DFT results

According to RPBE-D3(0) on r2SCAN+rVV10 geometries, one N2 molecule on unsupported graphene containing a single-hexagon pore of six vacant sites (chemisorbed) (remark: one such state, which may not be the lowest) has a magnitude of the strongest oppositely oriented atomic moment, PAW-sphere integration of 0.53 μB and a largest absolute atomic moment inside the PAW augmentation sphere of 0.53 μB.